DFT results

Task: estimate the r²SCAN result for a (10-12)-oriented B1 Nb5 Si3 surface [P6₃/mcm].
Answer: vacuum work function 4.21 eV

Q: What does r²SCAN give for a (021)-oriented calcium diazide surface [Fddd]?
A: The E_surf is 0.33 J/m^2.